First-principles data

We ran HSE06 on a vacant Si site paired with F substituting for C in 4H-CSi (4H polytype, charge -2, spin 1/2, on the hexagonal site of Si and the quasi-cubic site of C, about C1 symmetry, nucleus: C with 3 Si at 1.79 to 1.80 Å, 3.38 Å from the atom with the most spin) and found that its A(¹³C) principal value (smallest in magnitude) is 16.8 MHz, its ¹³C hyperfine principal value A$_2$ (intermediate in magnitude) is 17.1 MHz, its largest-magnitude principal value of the ¹³C hyperfine tensor is 31.1 MHz and its core-polarization correction to the ¹³C Fermi-contact hyperfine coupling is -4.85 MHz.

We ran HSE06 on the nitrogen-vacancy (NV) center in C [Fd-3m] (charge -1, spin 1, about C3v symmetry, nucleus: C with 4 C at 1.50 to 1.56 Å, 1.5 Å from the atom with the most spin, mean of 6 alike) and found that its A(¹³C) principal value (smallest in magnitude) is -4.99 MHz, its ¹³C hyperfine principal value A$_2$ (intermediate in magnitude) is -7.90 MHz, its largest-magnitude principal value of the ¹³C hyperfine tensor is -8.26 MHz and its core-polarization correction to the ¹³C Fermi-contact hyperfine coupling is 0.75 MHz.